Calculated properties

[DD-r²SCAN] monoclinic HfO2, pair made of a F-on-O substitution and the O vacancy, O sites with 4 Hf ligands, mean bond length 2.20 Å, and 3 Hf ligands, mean bond length 2.08 Å, net spin moment 0 μB when the charge is +1 and 1 μB when it is 0 (remark: from an extrapolated curve; such barriers missed their lab check, and real ones can be far lower): classical e⁻ capture barrier (CCD curve crossing, q_initial = +1) = 0.03 eV
[HSE06] Si, Sn–vacancy pair, spin magnetic moments of 2 and 1 μB in charge states 0 and -1, respectively (remark: it has rearranged away from the named sites; the spin is unsure; from an extrapolated curve; such barriers missed their lab check, and real ones can be far lower): classical e⁻ capture barrier (CCD curve crossing, q_initial = 0) = 0.79 eV
[DD-r²SCAN] 4H-SiC (P63mc), Ag on Si's site, on the hexagonal site of Si, net spin 2 μB at charge -1 and 1 μB at charge -2 (remark: the spin is unsure; from an extrapolated curve; such barriers missed their lab check, and real ones can be far lower): classical e⁻ capture barrier (CCD curve crossing, q_initial = -1) = 0.93 eV
[DD-r²SCAN] monoclinic Ga2O3, As-on-O substitution, O site surrounded by 3 Ga atoms averaging 1.91 Å away, m_tot(q = +1) = 0 μB, m_tot(q = 0) = 1 μB, q = +1 not in its ground-state configuration (remark: a lower electronic state was found; one charge is never the lowest (negative U); one vibration describes it poorly; from an extrapolated curve; such barriers missed their lab check, and real ones can be far lower): classical e⁻ capture barrier (CCD curve crossing, q_initial = +1) = 0.03 eV, nonradiative electron capture barrier in the Marcus approximation, charge state +1 before capture = 0.00 eV
[DD-r²SCAN] β-Si3N4, Au-on-Si substitution, total magnetization (μB): 0 for q = -1, 1 for q = -2, metastable minimum for q = -1 (remark: a lower electronic state was found; from an extrapolated curve; such barriers missed their lab check, and real ones can be far lower): classical hole-capture energy barrier from the crossing of the configuration-coordinate curves, initial charge -2 = 1.95 eV
[r²SCAN] alpha-quartz SiO2 (P3221), Mg on Si's site next to interstitial H, net spin 1 μB at charge -2 and 0 μB at charge -3 (remark: one charge is never the lowest (negative U); the pair isn't bound at some charges; an unsure charge correction; one vibration describes it poorly; such barriers missed their lab check, and real ones can be far lower): classical e⁻ capture barrier (CCD curve crossing, q_initial = -2) = 0.97 eV, nonradiative electron capture barrier in the Marcus approximation, charge state -2 before capture = 0.23 eV, Marcus barrier height for hole trapping at the defect with charge -3 = 0.60 eV
[HSE06] GaN, W interstitial, total magnetization (μB): 2 for q = +2, 1 for q = +1, metastable minimum for q = +2 (remark: the carrier changes its orbital on the way; such barriers missed their lab check, and real ones can be far lower): classical e⁻ capture barrier (CCD curve crossing, q_initial = +2) = 0.08 eV, nonradiative electron capture barrier in the Marcus approximation, charge state +2 before capture = 0.00 eV
[DD-r²SCAN] InGaZnO4 (P2/m, monoclinic), antisite Zn on the In sublattice, cation-ordered structure, In site coordinated by 6 O, average distance 2.19 Å, total magnetic moment 2 μB for q = +1 and 1 μB for q = 0 (remark: from an extrapolated curve; such barriers missed their lab check, and real ones can be far lower): classical e⁻ capture barrier (CCD curve crossing, q_initial = +1) = 0.73 eV, nonradiative electron capture barrier in the Marcus approximation, charge state +1 before capture = 1.11 eV, classical hole-capture energy barrier from the crossing of the configuration-coordinate curves, initial charge 0 = 0.01 eV, Marcus barrier height for hole trapping at the defect with charge 0 = 0.05 eV
[HISS] GaP, pair made of an O-on-P substitution and a Zn-on-Ga substitution, spin magnetic moments of 0 and 1 μB in charge states 0 and -1, respectively (remark: one charge is never the lowest (negative U); one vibration describes it poorly; from an extrapolated curve; such barriers missed their lab check, and real ones can be far lower): classical e⁻ capture barrier (CCD curve crossing, q_initial = 0) = 0.01 eV
[DD-r²SCAN] α-Al2O3 (R-3c), Y on Al's site, net spin 1 μB at charge +1 and 0 μB at charge 0 (remark: the carrier changes its orbital on the way; from an extrapolated curve; such barriers missed their lab check, and real ones can be far lower): classical hole-capture energy barrier from the crossing of the configuration-coordinate curves, initial charge 0 = 0.01 eV